formula & symmetry & theory & calculated smallest valence-to-conduction band gap at the same k-point [eV] \\
\hline
As1 Ru1 Sb1 & No. 14 & LDA & 0.525 \\